First-principles data

Q: What does r²SCAN give for orthorhombic Pt5Cu2Ga (Pbam, no. 55)?
A: The E_f is -0.32 eV per atom.

Q: What does HSE06 give for Sc6Sn2Si (P-62m) (remark: doubtful: it includes the strain energy of another functional's geometry)?
A: The E_f is -0.67 eV per atom.

Q: What does vdW-DF give for triclinic TaVO5 (P-1, no. 2) (remark: doubtful: it includes the strain energy of another functional's geometry)?
A: The E_f is -2.83 eV per atom.

Q: What does LDA give for hexagonal Hf6FeSn2 (P-62m, no. 189) (remark: doubtful: it includes the strain energy of another functional's geometry)?
A: The E_f is -0.39 eV per atom.

Task: estimate the PET-OMat-S (machine-learned potential) result for tetragonal RuRhNi2Cu8 (I4/mmm, no. 139).
Answer: E_f 0.10 eV per atom

Q: What does optB86b-vdW give for monoclinic In2Sb4Se4Te5 (Cm, no. 8) (remark: doubtful: it includes the strain energy of another functional's geometry)?
A: The E_f is -0.22 eV per atom.

Q: What does r2SCAN+rVV10 give for monoclinic ordered Zn0.5Cd0.5SnSCl2 (C2/m, no. 12)?
A: The E_f is -1.07 eV per atom.

Q: What does SevenNet-0 (machine-learned potential) give for tetragonal SrZn2P2 (I4/mmm, no. 139)?
A: The E_f is -0.66 eV per atom.

Task: estimate the SevenNet-0 (machine-learned potential) result for tetragonal manganese disilicide (MnSi2) (I4/mmm, no. 139).
Answer: E_f -0.43 eV per atom

Q: What does LDA give for tetragonal Rb2PdH2 (I4/mmm, no. 139) (remark: doubtful: it includes the strain energy of another functional's geometry)?
A: The E_f is -0.28 eV per atom.

Q: What does TM give for orthorhombic Ta3NbIr5 (Imm2, no. 44) (remark: doubtful: it includes the strain energy of another functional's geometry)?
A: The E_f is -0.55 eV per atom.

Q: What does HSE06 give for monoclinic Rb4CuAu3O8 (Cm, no. 8)?
A: The E_f is -0.80 eV per atom.